Calculated properties

aqueous Si(OH)3-OSiH3 + OH⁻ reaction (Si–O cleavage, SiO2 cluster model), 1 further explicit water, etchant at 1 mol/L, associative path | DLPNO-CCSD(T)/CBS//B3LYP-D4 plus ωB97M-V/SMD solvation (remark: this method missed its lab check; with so few waters the separated reactants lie too high, so the etchant seems too reactive) | ΔG‡ at 25 °C (maximum rise in G from the reactants or any prior minimum) 51.8 kJ mol⁻¹ | log10 of the per-bond transition state theory rate in s⁻¹ at 25 °C in 1 M etchant 3.7
gas-phase dissociation MgEtCl → MgEt + Cl | ωB97M-V//ωB97X-D3(BJ) (remark: not checked against measurements) | BDE at 0 K 4.93 eV
a-In-Ga-O (cation ratio In:Ga = 2:1), O atom (bonded to 2 In and 1 Ga; 3.82 Å from the defect) at an O vacancy holding two H (charge 0; as two H on metals; the missing O was bonded to 3 In and 1 Ga; nearest metals Ga at 1.9 Å, In at 2.2 Å, In at 2.3 Å, In at 2.5 Å and In at 3.4 Å) | DFT (r2SCAN) (remark: such values missed their lab check; a learned potential made the glass) | ¹⁷O quadrupolar coupling constant C_Q 5.19 MHz | asymmetry parameter η of the electric field gradient tensor 0.25
Al at the Σ9 (221)[1-10] symmetric tilt grain boundary in fcc Ir, substituting for Ir 1.7 Å from the boundary plane, one solute atom per 0.89 nm² | DFT (r2SCAN) (remark: this method missed its lab check) | segregation energy from substitutional solution in bulk iridium (negative when the solute is bound) 0.08 eV
free pair of neutral cadmium and iodine atoms, lowest electronic state found, the interaction energy over the bare nuclei's repulsion | scalar-relativistic r²SCAN (remark: not checked against measurements) | Coulomb screening function at an internuclear distance of 1.4 Å 0.00196 | Coulomb screening function at an internuclear distance of 1.5 Å 0.00139 | Coulomb screening function at an internuclear distance of 1.6 Å 0.000976 | Coulomb screening function at an internuclear distance of 1.8 Å 0.000449 | Coulomb screening function at an internuclear distance of 2 Å 0.000161 | Coulomb screening function at an internuclear distance of 2.2 Å 6.91e-06
V_Si in free-standing monolayer MoSi2N4 | rev-vdW-DF2 (remark: an unsure charge correction; such values missed their lab check) | charge-state transition level (2-/1-) referenced to the VBM 0.97 eV | charge-state transition level (2-/1-) under the CBM 0.80 eV | vacuum-referenced (-1/-2) charge transition level -4.61 eV
aqueous conversion of [Co(HO2)(H2O2)(O2)(H2O)3] (octahedral, quintet, ligand bound by 2 O and 1 OH, protonated at O ×2 and coordinated O) to [Co(HO2)3(H2O)3] (octahedral, singlet, ligand bound by 3 O, protonated at O ×3), balanced by liquid water; ligand, in any protonation state: peroxide | PBE0-D3(BJ)/SMD//B3LYP-D4 with no outer waters (remark: not checked against measurements; a ligand is largely a radical, so the oxidation state is only formal) | ΔG⦵ at 25 °C 54.5 kJ mol⁻¹
polar orthorhombic hafnium(IV) oxide [Pca21], Ag_i | DD-RSH-CAM (remark: the guest may have taken a host atom's site; this charge state isn't settled) | shortest Ag–O separation, defect charge -2 2.33 Å